GGA-PBEsol predicts that CsRbClI (space group P4mm) (-3.6% biaxial strain in the (001) plane, other dimensions held) has a computed band gap of 4.18 eV.
HSE06@PBE predicts that hafnium zirconate (space group P21, monoclinic) (biaxially strained by +1.2% in the (001) plane) has a computed band gap of 5.95 eV.
LDA predicts that 15R-carborundum (biaxially strained by +2.4% in the (0001) plane) has a computed band gap of 1.82 eV. Measurements on unstrained SiC (15R, R3m) find a band gap of 2.9 eV (300 K).
LDA gives Al2CS (space group R3m, rhombohedral) (+2% [11-20] uniaxial strain) a computed band gap of 0.66 eV.